First-principles data

gas-phase dissociative ionization e⁻ + TeMePh → TeMe + Ph⁺ + 2 e⁻
functional: ωB97M-V//ωB97X-D3(BJ)
remark: not checked against measurements
thermochemical onset at 0 K: 10.72 eV